1. Nb₃AlC₂ (space group P6₃/mmc): DFT (r2SCAN) unscreened free-carrier plasma energy ħω_p 2.45 eV, minimum unscreened plasma energy over polarizations 1.94 eV, lowest bulk plasmon energy 21.89 eV, solar absorptance at zero transmittance 44 %, visible light transmission (VLT) through a 10 nm film 17 %, hyperbolic spectral bandwidth Δ(ħω) 0.00 eV
2. YPd5Ga7 (space group Imm2): DFT (r2SCAN) unscreened free-carrier plasma energy ħω_p 3.25 eV, minimum unscreened plasma energy over polarizations 2.42 eV, lowest bulk plasmon energy 14.65 eV, quasi-static Q_LSPR (−ε_1/ε_2) at 633 nm 0.28, solar absorptance at zero transmittance 38 %, visible light transmission (VLT) through a 10 nm film 28 %
3. Co₂Ni (space group Immm): DFT (r2SCAN) unscreened free-carrier plasma energy ħω_p 7.16 eV, minimum unscreened plasma energy over polarizations 6.75 eV, lowest bulk plasmon energy 12.05 eV, quasi-static Q_LSPR (−ε_1/ε_2) at 633 nm 0.51, solar absorptance at zero transmittance 28 %, visible light transmission (VLT) through a 10 nm film 21 %
4. Zr₅Al (space group Cm): DFT (r2SCAN) unscreened free-carrier plasma energy ħω_p 2.56 eV, minimum unscreened plasma energy over polarizations 1.77 eV, lowest bulk plasmon energy 16.39 eV, quasi-static Q_LSPR (−ε_1/ε_2) at 633 nm 0.11, solar absorptance at zero transmittance 38 %, visible light transmission (VLT) through a 10 nm film 20 %
5. CeCu₂Zn₃ (space group P6/mmm): DFT (r2SCAN) unscreened free-carrier plasma energy ħω_p 4.24 eV, minimum unscreened plasma energy over polarizations 3.97 eV, lowest bulk plasmon energy 12.57 eV, quasi-static Q_LSPR (−ε_1/ε_2) at 633 nm 0.72, solar absorptance at zero transmittance 35 %, visible light transmission (VLT) through a 10 nm film 34 %
6. NbMnPt₆ (space group P4/mmm): DFT (r2SCAN) unscreened free-carrier plasma energy ħω_p 3.53 eV, minimum unscreened plasma energy over polarizations 3.30 eV, solar absorptance at zero transmittance 38 %, visible light transmission (VLT) through a 10 nm film 10 %, hyperbolic spectral bandwidth Δ(ħω) 0.00 eV, average interband ε₂ between 800 and 2500 nm 40
7. Ni6SbAs (space group P4/mmm): DFT (r2SCAN) unscreened free-carrier plasma energy ħω_p 3.72 eV, minimum unscreened plasma energy over polarizations 3.33 eV, lowest bulk plasmon energy 17.57 eV, quasi-static Q_LSPR (−ε_1/ε_2) at 633 nm 0.48, solar absorptance at zero transmittance 40 %, visible light transmission (VLT) through a 10 nm film 26 %
8. HfRhSi₂ (space group Pnma): DFT (r2SCAN) unscreened free-carrier plasma energy ħω_p 2.86 eV, minimum unscreened plasma energy over polarizations 1.79 eV, lowest bulk plasmon energy 20.51 eV, solar absorptance at zero transmittance 50 %, visible light transmission (VLT) through a 10 nm film 17 %, hyperbolic spectral bandwidth Δ(ħω) 0.00 eV